Calculations on rhombohedral Pr₂Ni₃Rh [R3̄m] with r²SCAN (remark: 4f moments left out) yield a net magnetic moment of 0.0 μB per atom.
Calculations on cubic Pr₄Re₆O₁₉ [I23] with r²SCAN (remark: 4f moments left out) yield a net magnetic moment of 0.0 μB per atom.
With r²SCAN, we obtain for LaYTe3 [Pnma] a net magnetic moment of 0.0 μB per atom.
Calculations on tetragonal ScWC₂ [I4₁/amd] with r²SCAN yield a net magnetic moment of 0.0 μB per atom.
Calculations on monoclinic Ba₂Ni₅Si₄ [C2/m] with r²SCAN yield a net magnetic moment of 0.0 μB per atom.
Calculations on FeCo3Al2 [P-3m1] with r2SCAN+rVV10 yield a net magnetic moment of 0.8 μB per atom.
With r²SCAN, we obtain for V2O5 [P4/n] a net magnetic moment of 0.0 μB per atom.
With r²SCAN, we obtain for monoclinic MgTi₂O₅ [C2/c] a net magnetic moment of 0.0 μB per atom.
Calculations on monoclinic Ba₂BiNbO₆ [C2/m] with r2SCAN+rVV10 yield a net magnetic moment of 0.0 μB per atom.
With r²SCAN, we obtain for rhombohedral CsGa₇ [R3̄m] a net magnetic moment of 0.0 μB per atom.
Calculations on La2MgMnO6 [P21/c] with r²SCAN yield a net magnetic moment of 0.0 μB per atom.
Calculations on tetragonal Y₃U₂Ru₄ [I4/mmm] with r²SCAN yield a net magnetic moment of 0.2 μB per atom.